compound, space group, case, method, remark, substitution energy E_sub [eV]
monoclinic AgCdInSe₃, Cm, "Au_{Cd}, 1 in every 6 substituted", GGA-PBEsol, doubtful, 1.6